Calculated properties

In7PAsSb5 in P1, neutral As-on-Sb antisite defect (site 3 of 5), 28-atom host supercell | HSE06 | computed E_gap (HOMO-LUMO) 0.100 eV